## methylated amorphous SiO2 with 2.8 Si-CH3/nm² and 1.4 OH/nm² (model of SiOCH), reaction OH* + MeSO3H → O3SMe* + H2O (MeSO3H = methanesulfonic acid), 1.45 nm² periodic slab model
rev-vdW-DF2//r2SCAN+rVV10 results
remark: not checked against measurements; one patch of a glass that a learned potential made; the slab may have a lower form
reaction energy from the separated reactants to the adsorbed products: -0.56 eV
ΔE, separated reactants → separated products: -0.19 eV
reaction energy for desorption of the gaseous product: 0.38 eV

## cleavage of hydrogen from surface-bound CH3O, with HCHO and H both staying adsorbed, on Mo3Si(110) terminated by silicon
RPBE//rev-vdW-DF2 results
remark: not checked against measurements
reaction energy at infinite separation of the adsorbed species: 0.99 eV

## clean Ru(0001), reaction [C2H5S]* + HfCl4 → Cl* + [C2H5S]HfCl3 at a full inhibitor layer of diethyl sulfide (bound by Et2S → C2H5S* + C2H5*; 2.5 per nm²), 1.57 nm² periodic slab model
optB88-vdW//r2SCAN+rVV10 results
remark: not checked against measurements; the separated products may be too high
ΔE, separated reactants → separated products: 0.95 eV

## loss of one H atom from adsorbed N2H4 to the Mo(110) surface, leaving NH2NH* and H*, at an oxygen precoverage of 10.7 atoms per nm², periodic surface cell of 1.12 square nanometres
rev-vdW-DF2 results
remark: not checked against measurements; the layer rearranges into a lower form than its reference; the layer has a lower arrangement that the search missed
reaction energy at infinite separation of the adsorbed species: -0.78 eV

## hydroxylated (-111) facet of monoclinic HfO2 carrying 2.3 terminal OH per nm², 2.3 bridging OH per nm² and 2.3 H2O per nm², etch step *Hf + *OH + HI(g) → *Hf-I + H2O(g) (HI turning OH into H2O), in-plane supercell area: 1.31 nm2
r2SCAN+rVV10 results
remark: not checked against measurements
E_rxn, isolated reactants to isolated products: -0.51 eV
energy of reaction from the isolated reactants to the adsorbed products, without desorption: -1.69 eV
desorption energy of the gaseous reaction product: 1.18 eV

## loss of one H atom from adsorbed CH3C(C)CH3 to the Al/Co-terminated CoAl(110) surface, leaving CH3C(C)CH2* and H*
r2SCAN+rVV10//rev-vdW-DF2 results
remark: not checked against measurements; the slab's lower magnetic state isn't used
reaction energy at infinite separation of the adsorbed species: -0.18 eV

## the reaction Al(CH3)3Cl* → Al(CH3)2Cl* + CH3* on Al-terminated γ-TiAl(110)
optB88-vdW//rev-vdW-DF2 results
remark: this method puts whole depositions too far uphill
reaction energy at infinite separation of the adsorbed species: -0.41 eV

## cleavage of bromine from surface-bound NbBr4, with NbBr3 and Br both staying adsorbed, on NbSi2(10-12) terminated by silicon
RPBE//rev-vdW-DF2 results
remark: this method puts whole depositions too far uphill; the surface itself rearranges
reaction energy at infinite separation of the adsorbed species: -0.64 eV

## cleavage of chlorine from surface-bound Ta(CH3)2Cl, with Ta(CH3)2 and Cl both staying adsorbed, on TaSi2(10-12) terminated by silicon
optB88-vdW//rev-vdW-DF2 results
remark: this method puts whole depositions too far uphill; the surface itself rearranges
reaction energy at infinite separation of the adsorbed species: 0.27 eV

## MgAl2O4 (amorphous), reaction Mg-O + H2O → Mg-OH + H-O of one molecule with one Mg-O bond, at a representative 2.05 Å Mg–O bond, with the attacked Mg coordinated by 5 O, and the leaving O by 3 Al and 1 Mg at 96°, 111° and 114° to that bond
rev-vdW-DF2 on r2SCAN+rVV10 geometries results
remark: the same calculation in r2SCAN+rVV10 missed its lab check on reaction energies; a learned potential made the glass; other bonds change too; the search is unsure in glasses with a metal; the attacked bond doesn't fully break
reaction energy ΔE referenced to the isolated molecule and the bare glass, negative if favorable: 1.15 eV

## clean (10-10)-oriented GaN surface, reaction Ge (adatom) + Ga (top layer) → Ge (top layer) + Ga (adatom) (an adatom's exchange into the top layer), 1.32 nm² simulation cell
RPBE//r2SCAN+rVV10 results
remark: not checked against measurements
ΔE_rxn: -0.62 eV

## cyclo[CH(SiH3)CHCHCHCH]* → cyclo[CH(SiH2)CHCHCHCH]* + H* on Ni-terminated δ-Ni2Si(100) (axes b < a < c)
r2SCAN+rVV10//rev-vdW-DF2 results
remark: not checked against measurements
reaction energy at infinite separation of the adsorbed species: -0.20 eV

## AlH* -> Al* + H* on Al/Ni-terminated NiAl (110)
r2SCAN+rVV10//rev-vdW-DF2 results
remark: this method puts whole depositions too far uphill
reaction energy at infinite separation of the adsorbed species: 0.34 eV

## amorphous Si2N2O, reaction Si-N + NH3 → Si-NH2 + H-N of one molecule with one Si-N bond, at one 1.76 Å bond picked for a low transition state, with the attacked Si bonded to 2 O and 2 N, and the leaving N to 3 Si at angles of 116° and 130° to the bond
r2SCAN+rVV10 results
remark: this method missed its lab check on reaction energies; a learned potential made the glass
reaction energy ΔE referenced to the isolated molecule and the bare glass, negative if favorable: -0.76 eV

## Cu2O(100) model of the Cu native oxide, with 5.6 bridging OH sites per nm², reaction Ru(tmm)(CO)3 → Ru(tmm)(CO)2* + CO (Ru(tmm)(CO)3 = tricarbonyl(trimethylenemethane)ruthenium), 1.43 nm² periodic slab model
optB88-vdW//r2SCAN+rVV10 results
remark: not checked against measurements
reaction energy from the separated reactants to the adsorbed products: 0.15 eV
ΔE, separated reactants → separated products: 0.50 eV
reaction energy for desorption of the gaseous product: 0.36 eV

## hydrogenated amorphous silicon nitride (SiN:H) with 20% H (modelled as Si44N62H26), reaction Si-H + H2S → Si-SH + H2 of one molecule with one Si-H bond, mean over 3 typical bonds
r2SCAN+rVV10 results
remark: this method missed its lab check on reaction energies; the glass is a bond-switching model
overall reaction energy from the separated molecule and glass to the reacted glass and gaseous by-product (negative if exothermic): -0.05 eV